DFT results

At the DFT (PBEsol) level, a Mo-on-Ta substitution (MoTa) in cubic Co₇Ta [Fm3̄m] (on 1 of 4 sublattice sites) (remark: doubtful) shows a cell spin magnetic moment of 33.06 μ_B.
At the r2SCAN meta-GGA level, O substituting for As (next to 1 Ga and 3 In) in In2GaAlAs4 [Pm] (1 in 16) shows a lattice constant a of 6.807 angstrom, a lattice parameter b of 4.101 angstrom, a c lattice constant of 7.093 angstrom, an avg. dopant–NN distance (4 neighbors) of 2.227 angstrom and a ΔV_atom/V_atom of -3.231 %.
At the r²SCAN+rVV10 level, orthorhombic TaCa₂Na₃O₆(001) surface [Fddd] (9.8 Å thick layer) shows an ionization energy of 3.95 eV.
At the DFT (PBEsol) level, neutral antisite Co on the Ti sublattice (CoTi) in tetragonal Al₂Co₂Ir₂MnTi [P4̄m2] (32-atom cell, μ_i = μ_i(pure element)) shows a formation energy of 2.52 eV.
According to HSE06 hybrid DFT, HfNiSi2 [P21/m] has a near-Fermi-level density of states (DOS, window half-width ≈ 0.4 eV) of 0.189 states/eV per atom.
According to DFT (PBEsol), neutral antisite Sn on the Ge sublattice (SnGe) (site 5 of 5) in orthorhombic SnGe₁₁ [C222] (24-atom supercell) has a near-Fermi-level density of states (DOS, window half-width ≈ 0.4 eV) of 0.061 states/eV per atom.
According to HSE06 hybrid DFT, tetragonal InRh₃Mg₂(110) surface [P4/mmm] (4.4 Å thick layer) has a calculated VBM–CBM gap of 0.00 eV.
According to r²SCAN+D3(BJ), a sheet of CuSe2Cl [P21/c] (1 layer) has an ionization energy of 5.67 eV.